Computed values

Task: estimate the TPSS result for a sheet of Hf2Zr2Se3S5 (remark: doubtful: it includes the strain energy of another functional's geometry).
Answer: E_mix (reference: HfZrSe₄ and HfZrS₄ sheets of the same type) 1.821 meV per atom

Q: What does PBEsol give for an atomically thin sheet of ordered Hf₀.₅Zr₀.₅Se₀.₅S₁.₅ (remark: doubtful: it includes the strain energy of another functional's geometry)?
A: The E_mix (reference: HfZrSe₄ and HfZrS₄ sheets of the same type) is 1.360 meV per atom.